DFT results

Within r²SCAN+rVV10, Ag₂CdGeTe₂Se₂ (C2) is found to have a ρ of 5.91 g/cc, a ΔE vs. competing phases of 33 meV atom⁻¹ and an E_coh of 3.00 eV/atom.

Within DFT-PBEsol, Bi₃Te₄ (bismuth telluride) (R3̄m) is found to have an E_form of -0.17 eV/atom.

Mg_Y in Ba₃Y₂O₆ (barium yttrium oxide) (I4/mmm) was studied in the study of a defect (r²SCAN, against HSE06's band edges, with one trapped carrier's self-interaction removed), where its ΔHf of the defect at EF = E_VBM + Eg/2 in its most favorable growth limit equals -0.15 eV.

a (101)-oriented ordered Mg₀.₇₅Hg₀.₂₅Te surface (I4̄2m) was studied in r²SCAN+rVV10, where its surface energy γ equals 0.52 J m-2.

Within DFT-r2SCAN, Fe₃Ni₆Ga intermetallic (Cmmm) is found to have a net magnetic moment μ of 1.20 Bohr magnetons per atom.

Within learned potential, on a structure that it relaxed and DFT didn't, the (001) surface of L10 MnGa (P4/mmm) (slab: large) is found to have a MLIP adsorption energy of N (MLIP-relaxed structure, no DFT relaxation) of -1.16 eV, a MLIP adsorption energy of O (MLIP-relaxed structure, no DFT relaxation) of -1.09 eV and an adsorption energy of N relative to that of O from a machine-learned potential, on a structure relaxed with that potential rather than DFT of -0.08 eV.

Within DFT-r2SCAN, Ga₄SnO₈ (gallium tin oxide) (C2/m) is found to have a net magnetic moment μ of 0.00 Bohr magnetons per atom.

K₂MgNiF₆ (potassium magnesium nickel fluoride) (P4/mmm) was studied in r²SCAN+U, where its ρ equals 3.57 g/cc and its ΔE vs. competing phases equals 1 meV atom⁻¹.

Within DFT-r2SCAN, the (11-26) surface of CdGa4As4S (R3m) (remark: may be polar) is found to have a surface energy γ of 0.89 J m-2.

Within DFT-r2SCAN, Gaᵢ in tetragonal WSi₂ is found to have a ΔV on adding one Ga atom of 22.3 Å3 and a difference in total cell magnetic moment (with minus without one interstitial Ga atom) of 0.00 Bohr magnetons.

As measured, NaBiO3 (R-3) has a band gap of 2.6 eV. Within G0W0 with the Bethe-Salpeter equation (from r²SCAN), ilmenite NaBiO₃ (R3̄) (remark: estimated for the indirect exciton, with the direct one at 2.90 eV) is found to have a calculated G0W0+BSE optical gap of 2.76 eV.

ScZr intermetallic (P6̄m2) was studied in r²SCAN+rVV10, where its volume per atom equals 23.7 Å3/atom.

In₃₁GeN₃₂ (Pm3̄m) was studied in DFT-r2SCAN, where its volume per atom equals 12.6 Å3/atom.

MgCN₂ (R3̄m) was studied in HISS, where its HISS-predicted energy gap equals 5.73 eV and its calculated HISS minimum direct gap minus fundamental gap equals 0.75 eV.

Within r²SCAN+rVV10, LiSr₂Cu₂O₂Se₂ (I4/mmm) is found to have an E_form of -1.64 eV/atom.

a (211)-oriented Zr₂Ru₅SiB₂ surface (P4/mbm) was studied in DFT-r2SCAN, where its surface energy γ equals 2.73 J m-2.